| formula | space group | theory | remark | E_f [eV per atom] |
|---|---|---|---|---|
| Fe3Co3Cd2C2 | P4mm | PBE | doubtful: it includes the strain energy of another functional's geometry | 0.15 |